Computed values

[r²SCAN] ordered Ba0.5Sr0.5Ge0.5Si1.5 (Pnma): volume = 28 Å³ per atom
[r2SCAN+rVV10] AgCl6Cs2Lu (Fm-3m): volume = 29 Å³ per atom
[r²SCAN] NbO4Sn (Cm): volume = 13 Å³ per atom
[r²SCAN] Ga3Ir2La3O12 (Ia-3d): volume = 13 Å³ per atom